Simulation summary

DFT-PBE gives BaO6PbZr2 (Pmm2, no. 25) (remark: doubtful) an orientationally averaged effective hole mass (harmonic average) of 1.721 m0. PET-MAD-S 1.6 (machine-learned potential) predicts that Na2V3S6Te (P-62m) has a second-order elastic constant C44 of 10.10 GPa and a Voigt-Reuss-Hill Poisson ratio ν_VRH of 0.296.